Calculated properties

LDA against the same mixture run on tetragonal Dy2ScGe2 in P4/mbm, compare: mixture finished: energy above the competing phase assemblage in the local-density approximation = 3 meV per atom
LDA against the same mixture relaxed again run on Ti13Mn5Cu6O4 in R-3m, compare: mixture finished: energy above the competing phase assemblage in the local-density approximation = -47 meV per atom